{"compound": "amorphous InGaZnO4", "system": "O atom (neighbours Ga at 1.88 Å (which has 4 O), Ga at 1.95 Å (5 O), Zn at 2.03 Å (4 O), In at 2.14 Å (5 O)), no defects, quench #8", "method": "r²SCAN", "remark": "not checked against measurements; a learned potential made the glass", "O 1s XPS binding energy shift (initial-state approximation) referenced to the mean of all O sites in the defect-free film [eV]": 0.99}
{"compound": "non-crystalline In–Ga–Zn oxide with [In]:[Ga]:[Zn] = 4:2:3", "system": "O atom (bonded to 1 In, 1 Ga and 2 Zn; 2.94 Å from the defect) at an O vacancy holding one H (charge +1; as H on metal; the missing O was bonded to 3 In; nearest metals In at 2.0 Å, In at 2.2 Å, In at 2.2 Å, Ga at 3.0 Å and Zn at 3.1 Å)", "method": "r²SCAN", "remark": "not checked against measurements; a learned potential made the glass; without the cell's charged background, about 0.2 eV higher per unit of positive charge; with the core hole its sign may differ", "O 1s XPS binding energy shift (initial-state approximation) referenced to the mean of all O sites in the defect-free film [eV]": -0.12, "initial-state ΔBE(O 1s) vs. the same atom without the defect [eV]": 0.18}
{"compound": "non-crystalline In–Ga–Zn oxide with [In]:[Ga]:[Zn] = 2:1:2", "system": "O atom (bonded to 3 In; 2.96 Å from the defect) at an O vacancy holding two H (charge 0; as two H on metals; the missing O was bonded to 2 In, 1 Ga and 1 Zn; nearest metals Zn at 1.9 Å, In at 2.2 Å, Ga at 2.3 Å, In at 2.6 Å and Zn at 3.1 Å)", "method": "r²SCAN", "remark": "not checked against measurements; a learned potential made the glass; includes a lasting rearrangement of the glass; with the core hole its sign may differ", "O 1s XPS binding energy shift (initial-state approximation) referenced to the mean of all O sites in the defect-free film [eV]": -0.25, "initial-state ΔBE(O 1s) vs. the same atom without the defect [eV]": 0.13}